Q: What does the RPA on the volume (on r2SCAN's orbitals) give for Co₂CaB₂N (No. 139)?
A: The RPA atomic volume is 10.48 Å³/atom.

Q: What does r²SCAN give for ZnPd₁₁Ni₄Se₂ (No. 47)?
A: The formation enthalpy is -0.07 eV per atom.

Q: What does r²SCAN give for the (011̄8) face of MnSm₂BaHPO₂F₂ (No. 160)?
A: The surface formation energy is 0.80 J/m².

Q: What does r²SCAN give for ScNi₃O₆ (No. 148) (remark: the magnetic order is undecided)?
A: The net magnetization is 0.00 Bohr magnetons per atom.

Task: estimate the r²SCAN result for ZrPtAg₂O₅ (No. 12).
Answer: crystal density 7.86 g/cm^3, formation energy ΔE_cp relative to the most competing phases 87 meV per atom and E_coh per atom 4.90 eV per atom

Task: estimate the r2SCAN+rVV10 result for Pt₃GeSe₅ (No. 62).
Answer: volume 20.0 Å³/atom

Task: estimate the r²SCAN result for MgNiPd2 (P4/mmm).
Answer: bulk modulus B_0 138 GPa

Q: What does r²SCAN give for Fe2OSe2 (Imm2)?
A: The largest atomic magnetic moment is 3.15 μ_B, the spontaneous magnetization is 0.00 T and the energy of the lowest non-ferromagnetic order relative to the ferromagnetic state is -552.2 meV per magnetic atom.

Q: What does r²SCAN give for AlLi₃N₂ (No. 206)?
A: The shear elastic modulus is 110 GPa and the Young's modulus of elasticity is 248 GPa.

Task: estimate the HSE06+D3 result for BaSbS2F (Pnma).
Answer: formation enthalpy -1.93 eV per atom

Task: estimate the r2SCAN+U result for Fe₄BaO₇ (No. 176).
Answer: crystal density 4.91 g/cm^3

Task: estimate the r²SCAN result for CuYS₂ (No. 122).
Answer: formation enthalpy -1.38 eV per atom

Q: What does GGA-PBEsol give for OsTaC (No. 143)?
A: The volume is 12.3 Å³/atom.

Q: What does r²SCAN give for Ta₇IrHf₄Ba₆Tl₆O₃₆ (No. 156)?
A: The net magnetization is 0.00 Bohr magnetons per atom.

Task: estimate the r2SCAN+rVV10 result for the (001) face of MoFeBi₂O₇ (No. 76).
Answer: surface formation energy 0.82 J/m²

Task: estimate the r²SCAN result for Bi₄InCuBa₄ (No. 47).
Answer: net magnetization 0.00 Bohr magnetons per atom

Q: What does r²SCAN give for Sn₂Al₃F₁₇ (No. 8)?
A: The volume is 13.2 Å³/atom.

Q: What does r²SCAN give for GaAl4N5 (P63mc)?
A: The net magnetization is 0.00 Bohr magnetons per atom.

Q: What does r2SCAN+rVV10 give for alpha-FeBiO₃?
A: The largest atomic magnetic moment is 3.74 μ_B, the spontaneous magnetization is 0.00 T and the energy of the lowest non-ferromagnetic order relative to the ferromagnetic state is -293 meV per magnetic atom.
Measurements on it find an ordered moment of 3.7 μB (perovskite, for Fe, neutron diffraction). Measurements on FeBiO3 (rhombohedral, R3c) find a saturation magnetisation of 0.00616 T (film, weak ferromagnetism, from M-H loop).

Q: What does r2SCAN+U give for CuGd₃O₆ (No. 2)?
A: The formation enthalpy is -3.02 eV per atom.

Q: What does r²SCAN give for Rh₂K₃ (No. 129)?
A: The volume is 42.9 Å³/atom.

Q: What does r²SCAN give for SnFeMn₂Ti₂ (No. 164)?
A: The crystal density is 6.89 g/cm^3, the E_coh per atom is 4.13 eV per atom and the electronic DOS g(E_F) is 0.924 per eV per atom.

Q: What does r²SCAN give for Fe₃MnV₄ (No. 115)?
A: The crystal density is 7.05 g/cm^3, the formation energy ΔE_cp relative to the most competing phases is 138 meV per atom, the E_coh per atom is 4.49 eV per atom and the electronic DOS g(E_F) is 0.89 per eV per atom.

Task: estimate the r2SCAN+U result for Mn3SiO8 (Immm).
Answer: largest atomic magnetic moment 2.52 μ_B, spontaneous magnetization 0.00 T and energy of the lowest non-ferromagnetic order relative to the ferromagnetic state -29 meV per magnetic atom